Q: What does PBE0-D3(BJ)//ωB97X-D3(BJ) give for the gas-phase dissociation Si(NH2)(OMe)3 → Si(NH2)(OMe)2 + OCH3 (remark: not checked against measurements)?
A: The energy required to break the bond at T = 0 K is 4.97 eV.

Task: estimate the CCSD(T)//ωB97X-D3(BJ) result for Ni–CO bond cleavage in gas-phase Ni(CO) (remark: not checked against measurements; some of this molecule's thresholds have a large triples correction).
Answer: energy required to break the bond at T = 0 K 2.01 eV

Task: estimate the ωB97M-V//ωB97X-D3(BJ) result for the splitting of a free ZrCl3Br molecule into neutral ZrCl3 and Br fragments (remark: not checked against measurements).
Answer: energy required to break the bond at T = 0 K 4.09 eV

Q: What does B2GP-PLYP-D3(BJ)//ωB97X-D3(BJ) give for Sn–OAc bond cleavage in gas-phase Sn(OAc) (remark: not checked against measurements; an atom's spin-orbit lowering may be too small)?
A: The energy required to break the bond at T = 0 K is 4.05 eV.

Q: What does PBE0-D3(BJ)//ωB97X-D3(BJ) give for the gas-phase dissociation AlH(OMe)2 → AlH(OMe) + OCH3 (remark: not checked against measurements)?
A: The energy required to break the bond at T = 0 K is 4.61 eV.

Task: estimate the CCSD(T)//ωB97X-D3(BJ) result for the splitting of a free SbOBr3 molecule into neutral SbOBr2 and Br fragments (remark: not checked against measurements).
Answer: energy required to break the bond at T = 0 K 2.33 eV

Q: What does PBE0-D3(BJ)//ωB97X-D3(BJ) give for the gas-phase dissociation CuCp(PF3) → Cu(PF3) + Cp (remark: not checked against measurements)?
A: The energy required to break the bond at T = 0 K is 3.76 eV.

Q: What does PBE0-D3(BJ)//ωB97X-D3(BJ) give for the dissociation of gaseous Y(NH2)2 into Y(NH2) and NH2 (remark: not checked against measurements)?
A: The energy required to break the bond at T = 0 K is 3.76 eV.

Q: What does CCSD(T)//ωB97X-D3(BJ) give for the reaction NiH(g) → Ni(g) + H(g) (remark: not checked against measurements)?
A: The energy required to break the bond at T = 0 K is 2.88 eV.

Task: estimate the r2SCAN-D4//ωB97X-D3(BJ) result for the gas-phase dissociation Rh(allyl)(CO)3 → Rh(CO)3 + allyl (remark: not checked against measurements).
Answer: energy required to break the bond at T = 0 K 2.20 eV

Q: What does B2GP-PLYP-D3(BJ)//ωB97X-D3(BJ) give for the splitting of a free SnF2Cl2 molecule into neutral SnFCl2 and F fragments (remark: not checked against measurements)?
A: The energy required to break the bond at T = 0 K is 4.54 eV.

Task: estimate the B2GP-PLYP-D3(BJ)//ωB97X-D3(BJ) result for the gas-phase dissociation MoCpH → MoCp + H (remark: not checked against measurements; a ground state's spin is unsure).
Answer: energy required to break the bond at T = 0 K 3.18 eV

Task: estimate the B2GP-PLYP-D3(BJ)//ωB97X-D3(BJ) result for the splitting of a free C2H5Br molecule into neutral C2H5 and Br fragments (parent molecule: bromoethane) (remark: not checked against measurements).
Answer: energy required to break the bond at T = 0 K 2.88 eV

Q: What does CCSD(T)//ωB97X-D3(BJ) give for the gas-phase dissociation ReMe4 → ReMe3 + CH3 (remark: not checked against measurements)?
A: The energy required to break the bond at T = 0 K is 2.65 eV.

Q: What does ωB97M-V//ωB97X-D3(BJ) give for the dissociation of gaseous TaF2(OH) into TaF2 and OH (remark: not checked against measurements; a ground state's spin is unsure)?
A: The energy required to break the bond at T = 0 K is 5.69 eV.

Q: What does B2GP-PLYP-D3(BJ)//ωB97X-D3(BJ) give for the gas-phase dissociation GaCl2(OPh) → GaCl(OPh) + Cl (remark: not checked against measurements)?
A: The energy required to break the bond at T = 0 K is 4.14 eV.

Task: estimate the B2GP-PLYP-D3(BJ)//ωB97X-D3(BJ) result for the gas-phase dissociation ZnMe(CF3) → Zn(CF3) + CH3 (remark: not checked against measurements).
Answer: energy required to break the bond at T = 0 K 3.10 eV

Task: estimate the B2GP-PLYP-D3(BJ)//ωB97X-D3(BJ) result for the gas-phase dissociation SeH(SiMe3) → SeH + SiMe3 (remark: not checked against measurements).
Answer: energy required to break the bond at T = 0 K 3.51 eV

Q: What does ωB97M-V//ωB97X-D3(BJ) give for the splitting of a free OsBr2 molecule into neutral OsBr and Br fragments (remark: not checked against measurements; includes a large, rough spin-orbit shift)?
A: The energy required to break the bond at T = 0 K is 3.56 eV.

Q: What does r2SCAN-D4//ωB97X-D3(BJ) give for the gas-phase dissociation GeMeI3 → GeMeI2 + I (remark: not checked against measurements)?
A: The energy required to break the bond at T = 0 K is 2.51 eV.

Q: What does r2SCAN-D4//ωB97X-D3(BJ) give for the gas-phase dissociation Se(NH2)(OiPr) → Se(NH2) + OiPr (remark: not checked against measurements)?
A: The energy required to break the bond at T = 0 K is 2.12 eV.

Task: estimate the r2SCAN-D4//ωB97X-D3(BJ) result for the splitting of a free NiO2 molecule into neutral NiO and O fragments (remark: not checked against measurements; a ground state's spin is unsure).
Answer: energy required to break the bond at T = 0 K 3.19 eV

Task: estimate the PBE0-D3(BJ)//ωB97X-D3(BJ) result for the gas-phase dissociation FeCpEt(CO) → FeCpEt + CO (remark: not checked against measurements; a ground state's spin is unsure).
Answer: energy required to break the bond at T = 0 K 0.73 eV

Q: What does B2GP-PLYP-D3(BJ)//ωB97X-D3(BJ) give for the dissociation of gaseous SnF(NH2) into SnF and NH2 (remark: not checked against measurements)?
A: The energy required to break the bond at T = 0 K is 3.34 eV.

Task: estimate the r2SCAN-D4//ωB97X-D3(BJ) result for the splitting of a free MoF4(NH2) molecule into neutral MoF3(NH2) and F fragments (remark: not checked against measurements).
Answer: energy required to break the bond at T = 0 K 4.91 eV

Q: What does ωB97M-V//ωB97X-D3(BJ) give for the splitting of a free CHF2CF2CHF2 molecule into neutral CHF2CF2CHF and F fragments (parent molecule: 1,1,2,2,3,3-hexafluoropropane) (remark: not checked against measurements)?
A: The energy required to break the bond at T = 0 K is 5.01 eV.

Task: estimate the CCSD(T)//ωB97X-D3(BJ) result for the gas-phase dissociation HfCp(OH) → HfCp + OH (remark: not checked against measurements; spin-contaminated).
Answer: energy required to break the bond at T = 0 K 5.64 eV

Q: What does ωB97M-V//ωB97X-D3(BJ) give for the gas-phase dissociation PMe2Ph → PMePh + CH3 (remark: not checked against measurements)?
A: The energy required to break the bond at T = 0 K is 2.99 eV.

Q: What does r2SCAN-D4//ωB97X-D3(BJ) give for the gas-phase dissociation Ir(acac)2 → Ir(acac) + acac (acac: acetylacetonato) (remark: not checked against measurements)?
A: The energy required to break the bond at T = 0 K is 5.14 eV.

Task: estimate the ωB97M-V//ωB97X-D3(BJ) result for the dissociation of gaseous C3F8 into C2F5 and CF3 (parent molecule: octafluoropropane) (remark: not checked against measurements).
Answer: energy required to break the bond at T = 0 K 4.01 eV

Q: What does ωB97M-V//ωB97X-D3(BJ) give for the gas-phase dissociation SiF3(Me-amd) → SiF2(Me-amd) + F (Me-amd: N,N'-dimethylacetamidinato) (remark: not checked against measurements)?
A: The energy required to break the bond at T = 0 K is 6.96 eV.

Task: estimate the PBE0-D3(BJ)//ωB97X-D3(BJ) result for the gas-phase dissociation 4-MeC6H4NH2 → C7H8N (SMILES Cc1ccc([NH])cc1) + H (parent molecule: 4-methylaniline) (remark: not checked against measurements).
Answer: energy required to break the bond at T = 0 K 3.71 eV